First-principles data

DD-PBE0 on HSE06 geometries run on monoclinic hafnium(IV) oxide (#14), complex formed by interstitial H and interstitial N, charge +1, spin 1/2, about C1 symmetry, nucleus: Hf with 7 O at 2.07 to 2.29 Å and 1 N at 2.69 Å, 2.69 Å from the atom with the most spin (remark: this charge is never the stable one) finished: net spin on the atom (in its Voronoi cell) = -0.002 electrons
DFT-HSE06 run on α-quartz SiO2 (P3221), Al on Si's site, charge +1, spin 1, about C2 symmetry, nucleus: Si with 4 O at 1.60 to 1.63 Å, 3.87 Å from the atom with the most spin, mean of 2 alike (remark: HSE06, which gave the structure, may spread the hole too far) finished: net spin on the atom (in its Voronoi cell) = -0.001 electrons, net p spin on the atom (in its PAW sphere) = -0.001 electrons, net d spin on the atom (in its PAW sphere) = 0.001 electrons
r2SCAN on HSE06 geometries run on Si (elemental silicon), substitutional Mo, charge 0, spin 1, about Td symmetry, nucleus: Si with 4 Si at 2.35 to 2.36 Å, 3.89 Å from the atom with the most spin, mean of 12 alike finished: net spin on the atom (in its Voronoi cell) = 0.017 electrons
DD-PBE0 on HSE06 geometries run on β-trisilicon tetranitride, S at the N position, charge -2, spin 1/2, on the N site with 3 Si at a mean 1.74 Å, about C1 symmetry, nucleus: Si with 4 N at 1.70 to 1.75 Å, 5.49 Å from the atom with the most spin (remark: this charge is never the stable one) finished: net spin on the atom (in its Voronoi cell) = 0.005 electrons
DFT-HSE06 run on sinoite (disilicon dinitride oxide), complex formed by C at the N position and interstitial H, charge -1, spin 1/2, about C1 symmetry, nucleus: Si with 1 O at 1.64 Å, 2 N at 1.73 to 1.74 Å and 1 C at 1.78 Å, 2.44 Å from the atom with the most spin (remark: this charge is never the stable one) finished: net spin on the atom (in its Voronoi cell) = 0.025 electrons, net p spin on the atom (in its PAW sphere) = 0.007 electrons, net d spin on the atom (in its PAW sphere) = 0.006 electrons
DD-PBE0 on HSE06 geometries run on zinc-blende SiGe (F-43m), P on Ge's site next to a vacancy of Si, an ordered alloy, charge -1, spin 1, about C3v symmetry, nucleus: Ge with 4 Si at 2.40 to 2.41 Å, 4.09 Å from the atom with the most spin, mean of 3 alike (remark: the ground state is unsure) finished: net spin on the atom (in its Voronoi cell) = 0.026 electrons
PBEsol on HSE06 geometries run on 4H-carborundum, interstitial N, 4H polytype, charge 0, spin 1/2, about Cs symmetry, nucleus: Si with 4 C at 1.87 to 1.89 Å, 3.09 Å from the atom with the most spin finished: net spin on the atom (in its Voronoi cell) = 0.002 electrons